Al2 Ba1 F10 Sr1 (#5) was studied in LDA (remark: doubtful), where its directional harmonic mean hole mass ⟨1/m_h*⟩⁻¹ equals 6.512 m0. Within PET-OMat-S (machine-learned potential), Cr1 Ni3 (#166) is found to have a volume per atom of 11.1 Å^3/atom. Hg2 Pb3 S4 Se1 (#119) was studied in PET-OMat-S (machine-learned potential), where its enthalpy of formation equals -0.28 eV atom⁻¹. Ga1 O3 Sn1 (#162) was studied in r2SCAN, where its electron band mass equals 0.25 m0. Within QSGW, Na2 O3 Pd1 (#12) is found to have a calculated energy gap of 3.58 eV. Within SCAN+rVV10, TiSnPtSe6 (P312) is found to have an enthalpy of formation of -0.64 eV atom⁻¹. Within LDA, Cd4Pd2GaAl (P-6m2) is found to have a density of states within about 0.2 eV of the Fermi energy of 0.223 states/eV per atom. Ag3 S4 Tl1 Zr1 (#215) (ε_biax = -0.5% in the (001) plane) was studied in LAK, where its calculated energy gap equals 2.30 eV. Within vdW-DF-cx, MgTiIrAl (F-43m) is found to have a ν_H of 0.287, a speed of sound (longitudinal, polycrystalline) of 5.729 km/s, a polycrystalline shear wave velocity of 3.133 km/s and a Debye temperature from elastic constants of 421.4 K. Br6 Ca1 Cr1 (#148) was studied in HSE06, where its elastic constant C11 equals 33.47 GPa, its elastic constant C12 equals 14.54 GPa, its elastic constant C13 equals 15.43 GPa, its elastic constant C33 equals 38.29 GPa and its highest spin moment of any atom equals 3.008 μ_B. Within PBEsol, CsCl-type PdIn (ε_biax = +3.6% in the (110) plane) is found to have a density of states within about 0.2 eV of the Fermi energy of 0.363 states/eV per atom, a strain-induced change in total energy of 20.70 meV per atom and an average of the two in-plane principal stresses (tension taken as positive) of 5.044 GPa. Within r2SCAN, Fe7 Sn1 (#139) is found to have a density of 8.287 g/cc, an avg. NN distance r_NN of 2.514 Å, an a of 4.146 Å and a c-axis lattice parameter of 11.88 Å.